crystal, symmetry, case, theory, remark, result
reaction SiI* + H* → HI* + Si* on Si-terminated tetragonal MoSi2(112) precovered with 7.3 Si per nm², -, in-plane cell area 1.24 nm², rev-vdW-DF2, "this method missed its lab check on clean surfaces' barriers; the surface itself rearranges; the layer rearranges into a lower form than its reference; an adsorbed state may be short-lived; the search may have missed a lower arrangement of the layer; only an estimate, as no saddle converged", activation barrier with respect to the separately adsorbed reactants 2.28 eV
"native copper oxide, modeled as Cu2O(100) with 5.6 bridging OH groups per nm², versus amorphous HfO2 with 6.7 OH groups per nm²", -, "initial uptake of tetrakis(tert-butoxo)hafnium with no inhibitor, 10 Pa precursor partial pressure", transition-state theory on r2SCAN+rVV10 (no better than guessing on published processes), "this method missed its lab check on sticking probabilities; first steps on ideal surfaces, not a film's selectivity; one patch of a glass that a learned potential made; this approach missed its lab check on selectivity", "log₁₀(r(oxidised Cu)/r(HfO2)), T = 150 °C 0.0; log₁₀(r(oxidised Cu)/r(HfO2)), T = 250 °C -0.1; log₁₀(r(oxidised Cu)/r(HfO2)), T = 350 °C -0.9"
pristine W(110), -, "reaction HfCpCl3 → Hf(C5H5)Cl2* + Cl* (HfCpCl3 = trichloro(cyclopentadienyl)hafnium) at a full inhibitor layer of butanethiol (bound by BuSH → C4H9* + S* + ½ H2; 2.7 per nm²), less one molecule per cell,, A = 1.48 nm² per cell", r2SCAN+rVV10, -, reacting Hf···Cl separation at the transition state 3.43 angstrom; reacting Hf···W separation at the transition state 2.82 angstrom; reacting Cl···W separation at the transition state 2.51 angstrom
gas-phase dissociation AsHPh⁺ → AsH⁺ + Ph, -, -, ωB97M-V//ωB97X-D3(BJ), not checked against measurements, E_diss at 0 K 4.93 eV
ordered Hf0.5Zr0.5O2, Pc, "point defect Co_Hf, spin-polarized, total moment 4 μB at charge state -1 and 3 μB at charge state -2", DD-r2SCAN, "a real capture probably passes through an excited state; the host also self-traps holes; such barriers missed their lab check, and real ones can be far lower", Marcus barrier for hole capture in charge state -2 0.32 eV
dissociative electron attachment to gas-phase RuCl2(OH) producing RuCl2⁻ and OH, -, -, r2SCAN-D4//ωB97X-D3(BJ), not checked against measurements; a ground state's spin is unsure, "E_th (thermochemical, 0 K) 0.29 eV"
extra Sb atom in organosilicate glass (SiCOH) with CH2 as a quarter of its bridges, -, "defect charge 0, energetically preferred site of each cell, arithmetic mean over cells", r²SCAN, the glass is a bond-switching model, Bader charge of Sb 0.73 e; net spin moment 1 μ_B
Pca2_1 ZrO2 (100) slab in vacuum (6 cation layers), -, "Y-doped in the second cation plane, 2 Zr replaced and 1 O removed per 1×2 cell of 51 Å², no adsorbates, polar axis c", one-shot HSE06 on r2SCAN+rVV10 orbitals and geometries, not checked against measurements; the doped film is only metastable; the k-mesh can miss a band edge, ionization energy of the surface near the dopants 7.95 eV; ionization energy I of the face farther from the dopants 8.35 eV; electron affinity (EA) at the face closest to the dopants 2.97 eV; depth of the conduction band minimum below the vacuum level of the far face 3.37 eV; calculated VBM–CBM gap (counting any surface states) 5.0 eV
pristine Co(0001), -, "HfCl4 adsorbed on a full inhibitor layer of (dimethylamino)trimethylsilane (bound by SiMe3(NMe2) → SiC5H14N* + ½ H2; 2.0 per nm²), less one molecule per cell,, at a gas pressure of 10 Pa, in a 1.47 nm² simulation cell", transition-state theory on r2SCAN+rVV10, not checked against measurements; with estimated vibrations, "log10 of the equilibrium fractional coverage of the molecular (non-dissociated) precursor state at 250 °C, ignoring its reactions 0.0"
phosphosilicate glass (PSG) with P:Si = 1:8 (Si32P4O74 model), -, "reaction Si-O + H2O → Si-OH + H-O of one molecule with one Si-O bond, at a typical Si–O–Si linkage of 137°, breaking bond 1.62 Å, target Si bonded to 4 O, leaving O to 2 Si", transition-state theory on r2SCAN+rVV10, not checked against measurements; the glass is a bond-switching model; includes a lasting rearrangement of the glass; no tunnelling or back reaction, "base-10 logarithm of the per-bond reaction rate in s⁻¹ under equilibrium with the gas phase (p = 1 bar, T = 400 °C) -5.2; base-10 logarithm of the per-bond reaction rate in s⁻¹ under equilibrium with the gas phase (p = 1 bar, T = 900 °C) -0.8"
PbPd2Lu2, P4/mbm, geometry optimized at the r²SCAN level, r2SCAN + SOC, -, G/A (ballistic) across (001) 0.521 ×10¹⁵ S/m²; G/A (ballistic) across (100) 0.377 ×10¹⁵ S/m²; G/A (ballistic) across (110) 0.373 ×10¹⁵ S/m²; G/A (ballistic) across (101) 0.546 ×10¹⁵ S/m²; G/A (ballistic) across (111) 0.544 ×10¹⁵ S/m²
scission of surface-bound CCHCHCHCC into surface-bound CCHCHCHC and a carbon adatom on Rh(211), -, -, harmonic transition-state theory on optB88-vdW//rev-vdW-DF2, the same calculation in rev-vdW-DF2 missed its lab check on barriers, "200 °C forward rate constant, log10(k/s⁻¹) 0.5; 300 °C forward rate constant, log10(k/s⁻¹) 2.8; 400 °C forward rate constant, log10(k/s⁻¹) 4.4; log10 of the reverse rate coefficient in s⁻¹ per surface site at 300 °C, for unit coverages of the reacting species -2.8"
"atomic F adsorbed on amorphous Si2N2O with 1.7 NH2, 3.4 OH and 3.4 NH per nm²", -, coverage of 0.85 nm⁻², r2SCAN+rVV10, "one small patch, and a learned potential made the glass; the surface is metastable, as it has a lower form; a bond of the surface opens", shortest F-Si bond length between adsorbate and surface 1.60 angstrom
β-Si3N4, -, "point defect Bi_Si, μ_tot(q = 0) = 1 μB, μ_tot(q = -1) = 0 μB, q = -1 in a metastable atomic configuration", r²SCAN, one charge is never the lowest (negative U); one vibration describes it poorly; such values missed their lab check, "Huang–Rhys factor on the q = 0 potential energy surface, starting from the q = -1 structure 23; effective vibrational quantum ħΩ at charge 0 along the generalized coordinate Q between charge states 0 and -1 22 meV; Huang–Rhys factor on the q = -1 potential energy surface, starting from the q = 0 structure 100; effective vibrational quantum ħΩ at charge -1 along the generalized coordinate Q between charge states 0 and -1 16 meV"
low-density a-InGaZnO4 (ρ = 5.53 g/cm³), -, "O atom (bonded to 3 In and 1 Zn; to 3 In without the defect; 3.64 Å from the defect) at interstitial H (charge +1; as a hydroxyl; nearest metals Zn at 2.6 Å, In at 2.7 Å, In at 2.8 Å, Ga at 3.2 Å and Ga at 3.2 Å)", HSE06 on r2SCAN geometries, such values missed their lab check; a learned potential made the glass; includes a lasting rearrangement of the glass, ¹⁷O QCC (C_Q) 2.03 MHz
"amorphous multicomponent oxide with In, Ga and Zn cations in a mole ratio of 5:1:3", -, "O atom (bonded to 3 In; 2.89 Å from the defect) at an O vacancy (charge 0; the missing O was bonded to 1 Ga and 2 Zn; nearest metals Ga at 1.6 Å, Zn at 1.7 Å, Zn at 1.8 Å, In at 3.0 Å and Ga at 3.4 Å)", LAK on r2SCAN geometries, such values missed their lab check; a learned potential made the glass, ¹⁷O QCC (C_Q) 5.48 MHz
H_i in a-In-W-O (In:W = 14:1), -, "q = +1, O–H group with O–In = 2.09, 2.12 Å and H···O = 1.59 Å to the next O", r²SCAN, a learned potential made the glass; this method's wavenumbers just missed their lab check, harmonic O–H stretch wavenumber 3030 cm-1; O-H bond length 0.997 angstrom; Bader charge of H 0.60 e
Ga-Zn-O in the amorphous phase (Ga:Zn at. ratio 1:2), -, "Zn atom (bonded to 4 O and 1 H; to 4 O without the defect; 1.79 Å from the defect) at interstitial H (charge -1; as H on metal; nearest metals Zn at 1.6 Å, Zn at 1.8 Å, Ga at 2.8 Å, Ga at 2.9 Å and Ga at 3.1 Å)", r²SCAN, such values missed their lab check; a learned potential made the glass; usually not the lowest form at this charge, electric quadrupole interaction constant C_Q(⁶⁷Zn) 10.3 MHz; EFG tensor asymmetry 0.35
"Al single atom + V_S(top) + V_S(bottom), same column, in free-standing 1H-MoS2 monolayer", -, -, RPBE on r2SCAN+rVV10 geometries, the same calculation in r2SCAN+rVV10 missed its lab check, "E_ads at the most favorable site, referenced to the isolated atom, positive for binding 1.76 eV; relative energy of the permeation transition state (reference: isolated atom) 0.73 eV; energy of the lowest-energy site referenced to the adatom on the pristine sheet -0.77 eV; energy change from an adatom on the pristine sheet to the transition state for crossing the sheet 1.72 eV"
"Zn-O cleavage step in wet etching of In, Ga, Zn or Sn oxide (e.g. IGZO or ITO) with aqueous HF (cluster model Zn(OH)(H2O)2-OIn(OH)2(H2O))", -, "3 additional explicit H₂O, etchant at 1 mol L⁻¹, path starting with binding of the new group at the metal center", r2SCAN-D4/SMD//B3LYP-D4, "this method missed its lab check; the change with temperature is unreliable; the metal has fewer neighbors than in many solids, so may react far more easily than its film; the metal may hold too few waters; ωB97M-V's barriers on metals are below measured ones; forms with a further bridge, which can be much lower, were left out", log10 of the Eyring rate constant per bond (s⁻¹) at 80 °C and 1 M etchant 7.6
Si(CH3)(OC(CH3)(CHC(CH3)(O))) adsorbed on Ni(111), -, -, rev-vdW-DF2, -, maximum C–C bond distance in the adsorbate 1.51 angstrom
monoclinic HfO2, P21/c, point defect Si_Hf, r2SCAN with HSE06 band edges, the host's gap may be too narrow; the carriers probably lie mostly on the host's atoms, (0/-1) CTL above the VBM 4.47 eV; (0/-1) CTL below the CBM 1.21 eV
AlPdLi2, F-43m, -, RPBE, not checked against measurements, G/A (ballistic) across (001) 0.907 ×10¹⁵ S/m²; G/A (ballistic) across (110) 0.858 ×10¹⁵ S/m²; G/A (ballistic) across (111) 0.879 ×10¹⁵ S/m²; average Sharvin conductance per unit area over all plane orientations 0.880 ×10¹⁵ S/m²
Ia-3 In2O3 containing 1.9×10²¹ La atoms/cm³ in place of 6.25% of the In atoms, -, "ordered neutral dopants, site CN = 6 (O neighbors), undoped-host lattice (r2SCAN), site sym. 2, w/o SOC", LAK on r2SCAN geometries, "the same calculation in HSE06 missed its lab check; another form is close in energy, and other methods may prefer it; other states lie between the host-like edges", "calculated bandgap shift upon doping, measured between the host-like band edges 0.290 eV"
H interstitial defect in amorphous In2O3, -, "simulation cell of 180 atoms, sample ID 2, Fermi level at the conduction band bottom, energies vs. ½H2", HSE06 (relaxed in HSE06), "a learned potential made the glass; the activation energy is too high, to judge by measurements", "combined formation (lowest) and long-range migration energy, E_f + E_b, in the +1 charge state -0.43 eV"
V_N near the interfaces of Si3N4 on polar-terminated GaN, -, "6.0 Å into GaN from interface 2, N-polarity (000-1) face of GaN touching Si3N4, 4 bonds to Ga", TASK, one site in one model; shallow levels aren't counted, stable charge state q at E_F = E_V (GaN) 1 e; stable charge state for the Fermi level at the GaN conduction band minimum -1 e
"amorphous multicomponent oxide with In, Ga and Zn cations in a mole ratio of 5:1:6", -, "In atom (bonded to 6 O; to 5 O without the defect; 2.49 Å from the defect) at interstitial H (charge -1; as a hydroxyl; nearest metals In at 2.5 Å, In at 2.6 Å, Zn at 2.6 Å, Zn at 2.7 Å and In at 2.9 Å)", r²SCAN, "not checked against measurements; a learned potential made the glass; it may ionize in a larger cell; metals trap two of the electrons, and in HSE06 such forms are almost never as stable as charge +1; includes a lasting rearrangement of the glass; without the cell's charged background, about 0.2 eV higher per unit of positive charge; with the core hole its sign may differ", "In 1s binding energy shift without final-state effects, relative to the In average in the defect-free film -0.41 eV; defect-induced initial-state shift in the In 1s binding energy of the same atom -0.57 eV"
clean TiN(100) surface, -, "reaction Mo(NtBu)2(NMe2)2 → Mo(NtBu)2(NMe2)* + NMe2* (Mo(NtBu)2(NMe2)2 = bis(tert-butylimido)bis(dimethylamido)molybdenum) at a full inhibitor layer of bis(dimethylamino)dimethylsilane (bound by SiMe2(NMe2)2 → SiC4H12N* + C2H6N*; 1.1 per nm²), at a gas pressure of 10 Pa, in a 1.78 nm² simulation cell", transition-state theory on optB88-vdW//r2SCAN+rVV10, not checked against measurements; with estimated vibrations, "Arrhenius activation energy for reaction from the adsorbed state (250 °C) 1.37 eV; lg(k/s⁻¹) for the reaction starting from the adsorbed state, 250 °C -4.6; base-10 logarithm of the per-site forward rate in s⁻¹ at 250 °C, assuming no reverse reaction -11.0"
dissociative attachment process e + FeI2(CO)4 → I⁻ + FeI(CO)4 in the gas phase, -, -, r2SCAN-D4//ωB97X-D3(BJ), not checked against measurements, "E_th (thermochemical, 0 K) -1.53 eV"
the coincidence interface of C54 TiSi2(001) with Ti-terminated TiN(111), -, "matched at 7:19 surface cells, rotated by 4.2°, TiN strained by -3.1% and -3.6%, with a the shortest axis and c the longest", PBEsol, "not checked against measurements; an idealized interface; the partner is strained, as a thick film wouldn't be; the interface was relaxed in a higher electronic state; its electronic or magnetic state is unsure", "work of cleavage in TiSi2, interfacial layer retained at the interface 3.34 J/m2"
the gas-phase dissociation MnOCl → MnCl + O, -, -, CCSD(T)//ωB97X-D3(BJ), not checked against measurements, bond dissociation energy at 0 K 3.95 eV
"amorphous multicomponent oxide with In, Ga and Zn cations in a mole ratio of 10:1:1", -, "Ga atom (bonded to 5 O; 3.67 Å from the defect) at interstitial H (charge -1; as H on metal; nearest metals Zn at 1.8 Å, In at 2.0 Å, In at 2.1 Å, Zn at 3.2 Å and In at 3.3 Å)", HSE06 on r2SCAN geometries, such values missed their lab check; a learned potential made the glass; usually not the lowest form at this charge, ⁷¹Ga quadrupolar coupling constant C_Q 7.0 MHz